* Cu2(PO4)F in No. 15: r2SCAN meta-GGA energy of formation -1.71 eV/atom
* Rb2TlPdCl5 in No. 129: r2SCAN meta-GGA energy of formation -1.49 eV/atom
* HgSi2O5 in No. 5: r2SCANh energy of formation -2.35 eV/atom
* TiNbCSe in No. 62: DFT (PBE) energy of formation -0.90 eV/atom
* NaMg2Cd2P3 in No. 166: DFT (PBEsol) energy of formation -0.38 eV/atom
* La3CI5 in No. 2: r2SCAN+rVV10 energy of formation -1.53 eV/atom
* Ni6Ge2P in No. 174: r2SCAN meta-GGA energy of formation -0.34 eV/atom
* Zn2Mn3O5 in No. 8: r2SCAN+U energy of formation -1.85 eV/atom
* RbTh2Se6 in No. 71: r2SCAN meta-GGA energy of formation -1.70 eV/atom
* Mg2MnN2 in C2/m: r2SCAN meta-GGA energy of formation -0.75 eV/atom
* Rb4CuO2I2 in No. 72: r2SCAN+rVV10 energy of formation -1.37 eV/atom
* LiOH·2H2O in No. 6: r2SCAN+D4 energy of formation -1.24 eV/atom
* LiBa3Cu2P3 in No. 189: r2SCAN+rVV10 energy of formation -0.95 eV/atom
* Pb2FeWO6 in R-3: r2SCAN+rVV10 energy of formation -1.79 eV/atom
* Au7P10I in No. 162: DFT (PBE) energy of formation -0.17 eV/atom
* MnAu4 in No. 87: r2SCAN meta-GGA energy of formation -0.20 eV/atom
* TlSbSe2 in No. 2: r2SCAN meta-GGA energy of formation -0.39 eV/atom
* Mn5Fe2S8 in No. 6: r2SCAN meta-GGA energy of formation -0.90 eV/atom
* K2Se3 in No. 36: DFT (PBE) energy of formation -0.81 eV/atom
* VP2O7 in No. 11: DFT (PBE) energy of formation -1.97 eV/atom
* LiV2Cl5 in C2221: r2SCAN+U energy of formation -1.66 eV/atom
* PbTiSiO5 in No. 15: r2SCAN meta-GGA energy of formation -2.71 eV/atom
* LuY2P3 in P-3m1: r2SCAN meta-GGA energy of formation -1.84 eV/atom
* La4O4Se3 in No. 38, without spin polarization: r2SCAN+rVV10 energy of formation -3.16 eV/atom